First-principles data

the reaction Al(EtCp)Cl2* → AlCl2* + (EtCp)* on Al/Co-terminated CoAl(110) was studied in harmonic transition-state theory on optB88-vdW//rev-vdW-DF2 (remark: the same calculation in rev-vdW-DF2 missed its lab check on barriers; the program warned about an electronic state), where its log10 of the rate constant of the forward reaction in s⁻¹ at 200 °C equals 7.6, its log10 of the rate constant of the forward reaction in s⁻¹ at 300 °C equals 8.6, its log10 of the rate constant of the forward reaction in s⁻¹ at 400 °C equals 9.4, its log10 of the reverse rate constant in s⁻¹ at 300 °C, per site at unit coverages equals 9.0 and its log10 of the reaction probability per gas-surface collision at 300 °C equals 0.0.
the conversion of adsorbed Mo(NH)Br2 to adsorbed Mo(HBr)NBr on Mo/N-terminated β-Mo2N(001) was studied in harmonic transition-state theory on optB88-vdW//rev-vdW-DF2 (remark: the same calculation in rev-vdW-DF2 missed its lab check on barriers), where its log10 of the rate constant of the forward reaction in s⁻¹ at 200 °C equals -10.1, its log10 of the rate constant of the forward reaction in s⁻¹ at 300 °C equals -5.8, its log10 of the rate constant of the forward reaction in s⁻¹ at 400 °C equals -2.8 and its common logarithm of the rate constant of the back reaction in s⁻¹ at 300 °C equals 7.8.
the Ru(PF3)3_ads → Ru(PF3)2_ads + PF3_ads step on the Ru/Si-terminated surface of CsCl-type RuSi(110) was studied in harmonic transition-state theory on RPBE//rev-vdW-DF2, where its log10 of the rate constant of the forward reaction in s⁻¹ at 200 °C equals 1.5, its log10 of the rate constant of the forward reaction in s⁻¹ at 300 °C equals 3.4, its log10 of the rate constant of the forward reaction in s⁻¹ at 400 °C equals 4.8 and its log10 of the reverse rate constant in s⁻¹ at 300 °C, per site at unit coverages equals 3.6.
Within harmonic transition-state theory on optB88-vdW//rev-vdW-DF2, the reaction TiCpCl2* → TiCl2* + (Cp)* on Si-terminated C49-TiSi2(021) (axes a < c < b) (remark: the same calculation in rev-vdW-DF2 missed its lab check on barriers; the surface itself rearranges; a much lower path may exist; DFT didn't follow the whole path) is found to have a log10 of the rate constant of the forward reaction in s⁻¹ at 200 °C of -5.9, a log10 of the rate constant of the forward reaction in s⁻¹ at 300 °C of -2.5 and a log10 of the rate constant of the forward reaction in s⁻¹ at 400 °C of -0.1.
the Langmuir–Hinshelwood step BH3* + Cl* → BH2* + HCl* on the (111) surface of Rh precovered with 6.0 Cl per nm² (in-plane cell area 1.01 nm²) was studied in harmonic transition-state theory on optB88-vdW//rev-vdW-DF2 (remark: the same calculation in rev-vdW-DF2 missed its lab check on clean surfaces' barriers; the barrier may be too high, as the path starts above the reactants' lowest state; the layer rearranges into a higher form than its reference, and a lower one may exist; only an estimate, as no saddle converged), where its 200 °C forward rate constant per site at unit coverages, log10(k/s⁻¹) equals 1.2, its 300 °C forward rate constant per site at unit coverages, log10(k/s⁻¹) equals 3.3, its 400 °C forward rate constant per site at unit coverages, log10(k/s⁻¹) equals 4.8 and its log10 of the reverse rate constant in s⁻¹ at 300 °C, per site at unit coverages equals 5.3.
Within harmonic transition-state theory on rev-vdW-DF2, the reaction SiHCH3* → SiCH3* + H* on Cu(111) (remark: this method missed its lab check on barriers) is found to have a log10 of the rate constant of the forward reaction in s⁻¹ at 200 °C of 11.5, a log10 of the rate constant of the forward reaction in s⁻¹ at 300 °C of 11.9, a log10 of the rate constant of the forward reaction in s⁻¹ at 400 °C of 12.1 and a log10 of the reverse rate constant in s⁻¹ at 300 °C, per site at unit coverages of 10.7.
the reaction BBB* → B2* + B* on Si-terminated tetragonal MoSi2(112) was studied in harmonic transition-state theory on r2SCAN+rVV10//rev-vdW-DF2 (remark: the same calculation in rev-vdW-DF2 missed its lab check on barriers; the saddle has no imaginary mode on a rigid slab; the surface itself rearranges; the barrier may be too low, as DFT didn't follow the whole path), where its log10 of the rate constant of the forward reaction in s⁻¹ at 200 °C equals 1.3, its log10 of the rate constant of the forward reaction in s⁻¹ at 300 °C equals 3.3 and its log10 of the rate constant of the forward reaction in s⁻¹ at 400 °C equals 4.7.
Within harmonic transition-state theory on rev-vdW-DF2, the reaction NH2N* → NH2* + N* on Ru(0001) (remark: this method missed its lab check on barriers) is found to have a log10 of the rate constant of the forward reaction in s⁻¹ at 200 °C of 8.6, a log10 of the rate constant of the forward reaction in s⁻¹ at 300 °C of 9.4, a log10 of the rate constant of the forward reaction in s⁻¹ at 400 °C of 10.0 and a log10 of the reverse rate constant in s⁻¹ at 300 °C, per site at unit coverages of -4.9.
Within harmonic transition-state theory on r2SCAN+rVV10//rev-vdW-DF2, *CCCHCHCC + *O → *CCCHCCC + *OH on Mo(321) (remark: the same calculation in rev-vdW-DF2 missed its lab check on barriers; a much lower path may exist) is found to have a 200 °C forward rate constant per site at unit coverages, log10(k/s⁻¹) of -8.1, a 300 °C forward rate constant per site at unit coverages, log10(k/s⁻¹) of -4.4, a 400 °C forward rate constant per site at unit coverages, log10(k/s⁻¹) of -1.8 and a log10 of the reverse rate constant in s⁻¹ at 300 °C, per site at unit coverages of 2.6.
Within harmonic transition-state theory on rev-vdW-DF2, the loss of one N(CH3)2 ligand from Al(N(CH3)2)3Cl* to form Al(N(CH3)2)2Cl* + N(CH3)2* on the aluminum/nickel-terminated NiAl(110) facet (remark: this method missed its lab check on barriers) is found to have a log10 of the rate constant of the forward reaction in s⁻¹ at 200 °C of 11.1, a log10 of the rate constant of the forward reaction in s⁻¹ at 300 °C of 11.4, a log10 of the rate constant of the forward reaction in s⁻¹ at 400 °C of 11.6 and a log10 of the reverse rate constant in s⁻¹ at 300 °C, per site at unit coverages of 5.7.
Within harmonic transition-state theory on r2SCAN+rVV10//rev-vdW-DF2, the reaction Ti(CH3C(CH2)CH3)(N(CH3)2)2Cl* → Ti(N(CH3)2)2Cl* + CH3C(CH2)CH3* on Al-terminated Al3Ti(110) (remark: the same calculation in rev-vdW-DF2 missed its lab check on barriers; may include the slab's own magnetism) is found to have a log10 of the rate constant of the forward reaction in s⁻¹ at 200 °C of 9.4, a log10 of the rate constant of the forward reaction in s⁻¹ at 300 °C of 10.3, a log10 of the rate constant of the forward reaction in s⁻¹ at 400 °C of 10.9 and a log10 of the reverse rate constant in s⁻¹ at 300 °C, per site at unit coverages of 3.3.
the dissociation of adsorbed CH3NH2 into adsorbed CH3NH and H on Ni/Si-terminated NiSi(010) (b < a < c setting) was studied in harmonic transition-state theory on RPBE//rev-vdW-DF2, where its log10 of the rate constant of the forward reaction in s⁻¹ at 200 °C equals 6.2, its log10 of the rate constant of the forward reaction in s⁻¹ at 300 °C equals 7.3, its log10 of the rate constant of the forward reaction in s⁻¹ at 400 °C equals 8.1, its log10 of the reverse rate constant in s⁻¹ at 300 °C, per site at unit coverages equals 5.5 and its log10 of the reaction probability per gas-surface collision at 300 °C equals -3.7.
the reaction RhCl(CO)2* → RhCl(CO)* + CO* on Si-terminated MnP-type RhSi(011) (axes b < a < c) was studied in harmonic transition-state theory on r2SCAN+rVV10//rev-vdW-DF2 (remark: the same calculation in rev-vdW-DF2 missed its lab check on barriers; it probably has a faster way to split; DFT didn't follow the whole path), where its log10 of the rate constant of the forward reaction in s⁻¹ at 200 °C equals 7.5, its log10 of the rate constant of the forward reaction in s⁻¹ at 300 °C equals 8.5, its log10 of the rate constant of the forward reaction in s⁻¹ at 400 °C equals 9.3, its log10 of the reverse rate constant in s⁻¹ at 300 °C, per site at unit coverages equals 10.0 and its log10 of the reaction probability per gas-surface collision at 300 °C equals 0.0.
RhF* → Rh* + F* on the Al,Rh-terminated (110) face of RhAl was studied in harmonic transition-state theory on rev-vdW-DF2 (remark: this method missed its lab check on barriers), where its log10 of the rate constant of the forward reaction in s⁻¹ at 200 °C equals 8.3, its log10 of the rate constant of the forward reaction in s⁻¹ at 300 °C equals 9.0, its log10 of the rate constant of the forward reaction in s⁻¹ at 400 °C equals 9.6 and its log10 of the reverse rate constant in s⁻¹ at 300 °C, per site at unit coverages equals 4.0.
Within harmonic transition-state theory on r2SCAN+rVV10//rev-vdW-DF2, surface decomposition of SiCl3CH3* to SiCl2CH3* + Cl* on the Si termination of NiSi2(111) (remark: the same calculation in rev-vdW-DF2 missed its lab check on barriers) is found to have a log10 of the rate constant of the forward reaction in s⁻¹ at 200 °C of 3.5, a log10 of the rate constant of the forward reaction in s⁻¹ at 300 °C of 5.0, a log10 of the rate constant of the forward reaction in s⁻¹ at 400 °C of 6.0, a log10 of the reverse rate constant in s⁻¹ at 300 °C, per site at unit coverages of -3.9 and a log10 of the reaction probability per gas-surface collision at 300 °C of -7.8.
the dissociation of adsorbed HCN into adsorbed CH and adsorbed N on the N-terminated (10-11) surface of ε-TaN was studied in harmonic transition-state theory on r2SCAN+rVV10//rev-vdW-DF2 (remark: the same calculation in rev-vdW-DF2 missed its lab check on barriers; the barrier may be too low, as DFT didn't follow the whole path), where its log10 of the rate constant of the forward reaction in s⁻¹ at 200 °C equals -9.7, its log10 of the rate constant of the forward reaction in s⁻¹ at 300 °C equals -5.6, its log10 of the rate constant of the forward reaction in s⁻¹ at 400 °C equals -2.8, its log10 of the reverse rate constant in s⁻¹ at 300 °C, per site at unit coverages equals -10.1 and its log10 of the reaction probability per gas-surface collision at 300 °C equals 0.0.
Within harmonic transition-state theory on r2SCAN+rVV10//rev-vdW-DF2, NiO(CH2CHCH2)* dissociation to Ni(CH2CHCH2)* + O* at the (111) surface of nickel (remark: the same calculation in rev-vdW-DF2 missed its lab check on barriers; the saddle has no imaginary mode on a rigid slab) is found to have a log10 of the rate constant of the forward reaction in s⁻¹ at 200 °C of 7.4, a log10 of the rate constant of the forward reaction in s⁻¹ at 300 °C of 8.4, a log10 of the rate constant of the forward reaction in s⁻¹ at 400 °C of 9.0 and a log10 of the reverse rate constant in s⁻¹ at 300 °C, per site at unit coverages of 11.6.
Within harmonic transition-state theory on RPBE//rev-vdW-DF2, scission of SiCl3F* into SiCl3* and F* on the (011) face of IrSi terminated by Si (axes b < a < c) (remark: the path may rise further; only an estimate, as no saddle converged; further bonds break past the saddle; the reactant is unbound in this method, so this means little) is found to have a log10 of the rate constant of the forward reaction in s⁻¹ at 200 °C of 1.2, a log10 of the rate constant of the forward reaction in s⁻¹ at 300 °C of 3.1 and a log10 of the rate constant of the forward reaction in s⁻¹ at 400 °C of 4.5.
the reaction Al(N(CH3)2)3* + ScCp2Cl* → Al(N(CH3)2)3Cl* + ScCp2* on Al/Sc-terminated Al3Sc(111) was studied in harmonic transition-state theory on rev-vdW-DF2 (remark: this method missed its lab check on barriers), where its 200 °C forward rate constant per site at unit coverages, log10(k/s⁻¹) equals -2.0, its 300 °C forward rate constant per site at unit coverages, log10(k/s⁻¹) equals 0.2, its 400 °C forward rate constant per site at unit coverages, log10(k/s⁻¹) equals 1.8 and its log10 of the reverse rate constant in s⁻¹ at 300 °C, per site at unit coverages equals 3.2.
the reaction HCOOH* + F* → HCOO* + HF* on W(110) was studied in harmonic transition-state theory on rev-vdW-DF2 (remark: this method missed its lab check on barriers), where its 200 °C forward rate constant per site at unit coverages, log10(k/s⁻¹) equals 9.3, its 300 °C forward rate constant per site at unit coverages, log10(k/s⁻¹) equals 10.3 and its 400 °C forward rate constant per site at unit coverages, log10(k/s⁻¹) equals 11.0.
Within harmonic transition-state theory on r2SCAN+rVV10//rev-vdW-DF2, the reaction Zn(Me-amd)(C2H5)* → Zn(C2H5)* + Me-amd* on Ir(111) (Me-amd: N,N'-dimethylacetamidinate) (remark: the same calculation in rev-vdW-DF2 missed its lab check on barriers; no saddle was found on the path) is found to have a log10 of the rate constant of the forward reaction in s⁻¹ at 200 °C of 11.9, a log10 of the rate constant of the forward reaction in s⁻¹ at 300 °C of 12.3, a log10 of the rate constant of the forward reaction in s⁻¹ at 400 °C of 12.6, a log10 of the reverse rate constant in s⁻¹ at 300 °C, per site at unit coverages of 6.1 and a log10 of the reaction probability per gas-surface collision at 300 °C of 0.0.
the surface reaction cyclo[CH2CH2CH2CH2CH2CH](ads) → cyclo[CH2CH2CH2CH2CHCH](ads) + H(ads) on Co(0001) was studied in harmonic transition-state theory on rev-vdW-DF2 (remark: this method missed its lab check on barriers), where its log10 of the rate constant of the forward reaction in s⁻¹ at 200 °C equals 11.1, its log10 of the rate constant of the forward reaction in s⁻¹ at 300 °C equals 11.4, its log10 of the rate constant of the forward reaction in s⁻¹ at 400 °C equals 11.7 and its log10 of the reverse rate constant in s⁻¹ at 300 °C, per site at unit coverages equals 6.8.
the reaction Co(tmeda)* → Co* + tmeda* on Si-terminated CoSi2(111) precovered with 16.1 Si per nm² (1.12 nm² cell, tmeda: tetramethylethylenediamine) was studied in harmonic transition-state theory on optB88-vdW//rev-vdW-DF2 (remark: the same calculation in rev-vdW-DF2 missed its lab check on clean surfaces' barriers), where its log10 of the rate constant of the forward reaction in s⁻¹ at 200 °C equals 4.5, its log10 of the rate constant of the forward reaction in s⁻¹ at 300 °C equals 6.3, its log10 of the rate constant of the forward reaction in s⁻¹ at 400 °C equals 7.5 and its log10 of the reverse rate constant in s⁻¹ at 300 °C, per site at unit coverages equals 12.9.
the conversion of Al(CH3CH(CH2)CH3)3* and IrCl(CO)3* into Al(CH3CH(CH2)CH3)3Cl* and Ir(CO)3* on aluminum/iridium-terminated IrAl(110) was studied in harmonic transition-state theory on optB88-vdW//rev-vdW-DF2 (remark: the same calculation in rev-vdW-DF2 missed its lab check on barriers; only an estimate, as no saddle converged), where its 200 °C forward rate constant per site at unit coverages, log10(k/s⁻¹) equals 10.6, its 300 °C forward rate constant per site at unit coverages, log10(k/s⁻¹) equals 10.9 and its 400 °C forward rate constant per site at unit coverages, log10(k/s⁻¹) equals 11.1.
Within harmonic transition-state theory on rev-vdW-DF2, the reaction Cu(P(CH3)3)(Cp)* → Cu(cyclo[CCHCHCHCH])(P(CH3)3)* + H* on Al-terminated θ-CuAl2(001) (remark: this method missed its lab check on barriers) is found to have a log10 of the rate constant of the forward reaction in s⁻¹ at 200 °C of 3.6, a log10 of the rate constant of the forward reaction in s⁻¹ at 300 °C of 5.3, a log10 of the rate constant of the forward reaction in s⁻¹ at 400 °C of 6.5, a log10 of the reverse rate constant in s⁻¹ at 300 °C, per site at unit coverages of 3.0 and a log10 of the reaction probability per gas-surface collision at 300 °C of 0.0.
the surface reaction MoI4(ads) + SiH3(ads) → MoI3(ads) + SiH3I(ads) on Si-terminated Mo3Si(110) was studied in harmonic transition-state theory on optB88-vdW//rev-vdW-DF2 (remark: the same calculation in rev-vdW-DF2 missed its lab check on barriers; a lower minimum lies just before the saddle; only an estimate, as no saddle converged), where its 200 °C forward rate constant per site at unit coverages, log10(k/s⁻¹) equals 1.7, its 300 °C forward rate constant per site at unit coverages, log10(k/s⁻¹) equals 3.7 and its 400 °C forward rate constant per site at unit coverages, log10(k/s⁻¹) equals 5.1.
Within harmonic transition-state theory on r2SCAN+rVV10//rev-vdW-DF2, the reaction Ru(acac)3* → Ru(acac)2* + acac* on Al-terminated RuAl(100) (acac: acetylacetonate) (remark: the same calculation in rev-vdW-DF2 missed its lab check on barriers; the path may rise further; only an estimate, as no saddle converged) is found to have a log10 of the rate constant of the forward reaction in s⁻¹ at 200 °C of 8.4, a log10 of the rate constant of the forward reaction in s⁻¹ at 300 °C of 9.3, a log10 of the rate constant of the forward reaction in s⁻¹ at 400 °C of 9.9, a log10 of the reverse rate constant in s⁻¹ at 300 °C, per site at unit coverages of -26.0 and a log10 of the reaction probability per gas-surface collision at 300 °C of 0.0.
conversion of the ring species cyclo[CCHCHCHCH]* to cyclo[CCCHCHCH]* with release of H* onto Co/Si-terminated CoSi(100) was studied in harmonic transition-state theory on r2SCAN+rVV10//rev-vdW-DF2 (remark: the same calculation in rev-vdW-DF2 missed its lab check on barriers; the slab's lower magnetic state isn't used), where its log10 of the rate constant of the forward reaction in s⁻¹ at 200 °C equals 7.5, its log10 of the rate constant of the forward reaction in s⁻¹ at 300 °C equals 8.4, its log10 of the rate constant of the forward reaction in s⁻¹ at 400 °C equals 9.1 and its log10 of the reverse rate constant in s⁻¹ at 300 °C, per site at unit coverages equals 11.9.
the reaction Al(C2H5)3* + TaF5* → Al(C2H5)3F* + TaF4* on Al-terminated Al3Ta(110) was studied in harmonic transition-state theory on rev-vdW-DF2 (remark: this method missed its lab check on barriers; only an estimate, as no saddle converged; further bonds break past the saddle), where its 200 °C forward rate constant per site at unit coverages, log10(k/s⁻¹) equals 11.5, its 300 °C forward rate constant per site at unit coverages, log10(k/s⁻¹) equals 11.8, its 400 °C forward rate constant per site at unit coverages, log10(k/s⁻¹) equals 12.0 and its log10 of the reverse rate constant in s⁻¹ at 300 °C, per site at unit coverages equals 7.9.
Within harmonic transition-state theory on r2SCAN+rVV10//rev-vdW-DF2, the elementary step SiCl2F* + * → SiClF* + Cl* on tetragonal WSi2(112) with Si termination (remark: the same calculation in rev-vdW-DF2 missed its lab check on barriers; the saddle has no imaginary mode on a rigid slab; the surface itself rearranges) is found to have a log10 of the rate constant of the forward reaction in s⁻¹ at 200 °C of 11.0, a log10 of the rate constant of the forward reaction in s⁻¹ at 300 °C of 11.2, a log10 of the rate constant of the forward reaction in s⁻¹ at 400 °C of 11.4 and a log10 of the reverse rate constant in s⁻¹ at 300 °C, per site at unit coverages of 7.9.
the reaction CH3CH* → CH3C* + H* on Si-terminated ZrSi2(021) (axes c < a < b) was studied in harmonic transition-state theory on rev-vdW-DF2 (remark: this method missed its lab check on barriers), where its log10 of the rate constant of the forward reaction in s⁻¹ at 200 °C equals 6.4, its log10 of the rate constant of the forward reaction in s⁻¹ at 300 °C equals 7.6, its log10 of the rate constant of the forward reaction in s⁻¹ at 400 °C equals 8.4 and its log10 of the reverse rate constant in s⁻¹ at 300 °C, per site at unit coverages equals 4.0.
Within harmonic transition-state theory on optB88-vdW//rev-vdW-DF2, the reaction Ti(NH3)Cp2* → TiCp2* + NH3* on N/Ti-terminated TiN(100) (remark: the same calculation in rev-vdW-DF2 missed its lab check on barriers; the barrier may be far too high, as the path may not begin at the reactant's lowest pose) is found to have a log10 of the rate constant of the forward reaction in s⁻¹ at 200 °C of 5.1, a log10 of the rate constant of the forward reaction in s⁻¹ at 300 °C of 6.6, a log10 of the rate constant of the forward reaction in s⁻¹ at 400 °C of 7.7 and a log10 of the reverse rate constant in s⁻¹ at 300 °C, per site at unit coverages of 5.6.